| compound | space group | case | functional | remark | result |
|---|---|---|---|---|---|
| Ba5Sb4O15 | P-3m1 | - | hybrid DFT (HSE06) | - | theoretical Eg 0.94 eV |
| Cd₂Mg₂SeTe₃ | #25 | - | DFT (r2SCAN) | - | lowest zone-center optical phonon frequency (negative if imaginary) 36.11 cm^-1; κl,avg (300 K) 5.041 W/(m K); average lattice thermal conductivity of the isotopically pure crystal at 300 K 5.168 W/(m K) |
| Ta2Al | I4/mmm | - | MACE-MPA-0 (machine-learned potential) | - | cell volume per atom 17.2 Å³ per atom |
| TiNiAl | #194 | - | MACE-MPA-0 (machine-learned potential) | - | lowest zone-center optical phonon frequency (negative if imaginary) 95.25 cm^-1 |
| CuIn₂ | #225 | - | BEEF-vdW | - | formation energy from the elements 0.02 eV/atom |
| GaAl₂P₃ | #44 | - | WC | - | theoretical Eg 1.46 eV |
| WNi | #123 | - | DFT (PBEsol) | without LO-TO splitting | maximum zone-center phonon frequency (no LO-TO splitting) 226 cm^-1 |
| In3GaAlP5 | Cm | at 2 GPa | DFT (r2SCAN) | - | cell volume per atom 22.9 Å³ per atom |
| MAX-phase Ti₂GeC | - | - | DFT (r2SCAN) | - | density of states N(E) averaged over approximately EF ± 0.2 eV 0.386 states/eV per atom |
| Hf₂NbC₃ | #164 | - | DFT (r2SCAN) | - | theoretical Eg 0.00 eV |
| FeScF6 | R-3 | on the lattice of FeAuF6 | MACE-MPA-0 (machine-learned potential) | without LO-TO splitting | maximum zone-center phonon frequency (no LO-TO splitting) 597 cm^-1 |
| Fe₂GaB₂ | #65 | - | DFT (r2SCAN) | - | lowest zone-center optical phonon frequency (negative if imaginary) 150.5 cm^-1 |
| YZrIr₂Al | #119 | - | mBEEF | - | density of states N(E) averaged over approximately EF ± 0.2 eV 0.720 states/eV per atom |
| Zr₂SbS | #160 | - | hybrid DFT (HSE06) | - | formation energy from the elements -1.23 eV/atom |
| B11 TiAg | #129 | +2.4% uniaxial strain along [110], other dimensions held | MACE-MPA-0 (machine-learned potential) | - | strain energy per atom 4.157 meV atom⁻¹; tension-positive uniaxial stress 3.072 GPa |
| 1T-hafnium diselenide | #164 | - | PET-OMAD-S+D3(BJ) (machine-learned potential) | without LO-TO splitting | maximum zone-center phonon frequency (no LO-TO splitting) 224 cm^-1 |
| ZrWVN₂ | #9 | - | DFT (PBEsol) | - | cell volume per atom 11.5 Å³ per atom |
| RbPbSbBr₂Cl₄ | #5 | - | PET-MAD-S 1.6 (machine-learned potential) | - | formation energy from the elements -1.36 eV/atom |
| W3Mo3Al2C4 | P-3m1 | - | r²SCAN+SOC | - | density of states N(E) averaged over approximately EF ± 0.4 eV 0.660 states/eV per atom |
| Hf₂NbCN | #160 | - | DFT (r2SCAN) | - | formation energy from the elements -1.16 eV/atom |
| ordered Sn₀.₂₅Si₀.₇₅ | #166 | -1.5% biaxial strain in the (0001) plane | CHGNet 0.3.0 (machine-learned potential) | - | strain energy per atom 2.329 meV atom⁻¹; average in-plane stress (σxx + σyy)/2 (tensile > 0) -1.171 GPa |
| Sr3Al2MoO9 | P-3m1 | - | M08-HX | - | theoretical Eg 5.56 eV |
| Cr₆AlSi | #123 | - | PET-OMat-S (machine-learned potential) | - | formation energy from the elements -0.07 eV/atom |
| TaNb2Ru3Ni3Cu3 | P-1 | - | DFT (PBEsol) | - | cell volume per atom 13.0 Å³ per atom |